First-principles data

With r²SCAN molecular dynamics, we obtain for a recoiling Si atom in Si in Fd-3m (bonded to 4 Si, 144-atom cell at 0 K, kicked about 3° off [210], 38° from pointing at a bonded neighbour, on a line that passes 1.4 Å from the Si atom 3.6 Å ahead) (remark: not checked against measurements; may be too low, as the damage wasn't relaxed) a minimum recoil energy to leave any persistent lattice defect of 16.4 eV and a threshold displacement energy for Frenkel pair formation (not necessarily involving the struck atom) of 16.4 eV.
With r²SCAN molecular dynamics, we obtain for a recoiling N atom in AlN in P63mc (wurtzite structure, bonded to 4 Al, 192-atom cell at 0 K, kicked along [0.19 0.81 -1 0.17], 14° from pointing at a bonded neighbour, on a line that passes 0.4 Å from the Al atom 1.8 Å ahead) (remark: not checked against measurements) a minimum recoil energy to leave any persistent lattice defect of 59.0 eV and a threshold displacement energy for Frenkel pair formation (not necessarily involving the struck atom) of 59.0 eV.
Calculations on the O primary knock-on atom (PKA) in magnesium monoxide in No. 225 (primary knock-on atom with 6 bonds to magnesium, 0 K simulation cell of 184 atoms, launched roughly 3° off [111] and 53° from head-on toward a bonded neighbor, launch line passing 0.2 Å from the magnesium atom 3.6 Å ahead) with r²SCAN molecular dynamics (remark: this method missed its lab check in oxides) yield a minimum recoil energy to leave any persistent lattice defect of 64.5 eV and a threshold displacement energy for Frenkel pair formation (not necessarily involving the struck atom) of 64.5 eV.
Calculations on a recoiling N atom in Si3N4 (β-Si3N4 structure, off the threefold axes, bonded to 3 Si, 182-atom cell at 0 K, kicked along [-0.17 0.03 0.14 1], 56° from pointing at a bonded neighbour, on a line that passes 1.4 Å from the Si atom 1.0 Å ahead) with r²SCAN molecular dynamics (remark: not checked against measurements) yield a minimum recoil energy to leave any persistent lattice defect of 19.7 eV and a threshold displacement energy for Frenkel pair formation (not necessarily involving the struck atom) of 19.7 eV.
Calculations on a recoiling C atom in SiC in F-43m (bonded to 4 Si, 184-atom cell at 0 K, kicked along [0.32 -0.48 1], 26° from pointing at a bonded neighbour, on a line that passes 0.8 Å from the Si atom 1.7 Å ahead) with r²SCAN molecular dynamics (remark: not checked against measurements) yield a minimum recoil energy to leave any persistent lattice defect of 37.4 eV and a threshold displacement energy for Frenkel pair formation (not necessarily involving the struck atom) of 37.4 eV.
With r²SCAN molecular dynamics, we obtain for the Al primary knock-on atom (PKA) in aluminum(III) oxide (corundum-type, 190-atom simulation cell at 0 K, primary knock-on atom bonded to 6 O, launched ~3° off [0001] and 46° off the vector to a bonded neighbour, aimed to miss the Al atom 2.6 Å ahead by 0.1 Å) (remark: this method missed its lab check in oxides; an atom ends near the limit at which its site counts as vacant) a threshold displacement energy for Frenkel pair formation (not necessarily involving the struck atom) of 44.8 eV.
With r²SCAN molecular dynamics, we obtain for a recoiling S atom in MoS2 (2H polytype, bonded to 3 Mo, 150-atom cell at 0 K, at r2SCAN+rVV10's lattice, kicked about 3° off [000-1], 128° from pointing at a bonded neighbour, on a line that passes 0.2 Å from the Mo atom 4.7 Å ahead) (remark: not checked against measurements) a minimum recoil energy to leave any persistent lattice defect of 7.93 eV.
Calculations on the S primary knock-on atom (PKA) in tungsten(IV) sulfide (2H polytype, bonded to 3 W, 150-atom cell at 0 K, at r2SCAN+rVV10's lattice, kicked about 3° off the line of one of its bonds, away from that neighbour, 98° from pointing at a bonded neighbour, 133° from the c axis, on a line that passes 0.3 Å from the S atom 4.8 Å ahead) with r²SCAN molecular dynamics (remark: not checked against measurements) yield a minimum recoil energy to leave any persistent lattice defect of 9.52 eV and a threshold displacement energy for Frenkel pair formation (not necessarily involving the struck atom) of 9.52 eV.